Computed values

1. KLiICl in P3m1: r2SCAN+rVV10 shifted to the HSE06 gap refractive index at long wavelengths 1.66, electronic permittivity 2.77, refractive index at 589 nm 1.69, birefringence at long wavelengths 0.031, birefringence at 589 nm 0.036, Abbe number 33